Computed values

Task: estimate the HSE06 result for W4Rh [I4/m] (on the lattice of W4Ag).
Answer: N(E) within ~0.2 eV of EF 0.814 states/eV per atom